Calculations on CuCaP2 (100) (No. 63) (10.2 Å film) with MACE-MPA-0 (machine-learned potential) yield a γ_surf of 0.62 J/m².

With PBEsol+DMFT, we obtain for Al substituting for Co in VCo2Ga (Fm-3m) (1 in 16) a largest persistent d-electron local moment in the paramagnet of 0.648 μB and a maximum instantaneous local moment of a d shell of 1.843 μB.

With rVV10, we obtain for a 2D sheet of LaH2I (No. 166) (1 layer) an electron affinity of 3.98 eV.

With DFT-PBEsol, we obtain for GaCr2V2Se8 (110) (No. 44) (10.1 Å film) a work function of 5.04 eV.

Calculations on Au8Cs2Rb2As3P (No. 21) with DFT-HSE06 yield an onset energy of strong light absorption (abs. coeff. 10/μm) of 1.886 eV, a 589 nm reflectivity of 45.11 %, an extinction coefficient at 589 nm of 1.730, an index of refraction n for 193 nm light of 1.437 and an extinction coefficient at 193 nm of 1.053.

With r2SCAN+rVV10, we obtain for a 2D sheet of NiPt3O8 (No. 166) (1 layer) an E_form of -0.59 eV/atom.

Calculations on Rh2CoGaV12 (No. 202) with MS-PBEl yield a DOS within ~0.4 eV of EF of 1.019 states/eV per atom.

Calculations on Ti2ZrGeO8 (No. 35) with DFT-r2SCAN yield an E_form of -2.98 eV/atom.

With DFT-PBEsol, we obtain for the (11-20) surface of CsClF6 (R-3) (11.8 Å film) a γ_surf of 0.06 J/m².

Calculations on W2Nb4C5 (No. 5) with DFT-r2SCAN yield a DOS within ~0.4 eV of EF of 0.373 states/eV per atom.

With DFT-r2SCAN, we obtain for BiPtBa (11-20) (No. 194) (4.7 Å film) a DOS within ~0.4 eV of EF of 0.728 states/eV per atom.

Calculations on the (110) surface of AgCu6 (Immm) (4.2 Å film) with EAM (force field) yield a γ_surf of 1.38 J/m².